compound	space group	case	method	density of states within about 0.4 eV of the Fermi level [states/eV per atom]
Sr₂MgPd₄Sb₃	No. 115	-	HSE06	0.332
HfZrSbAs	P-3m1	neutral Hf-on-Sb antisite, 32-atom cell	GGA-PBEsol	0.487
Mg₃Zr	No. 123	neutral hydrogen in an interstitial position, cell size N_atoms = 32	r²SCAN-L	0.550
NbN	No. 189	niobium-site molybdenum (3-fold site), 1 of 18 replaced	HSE06	0.150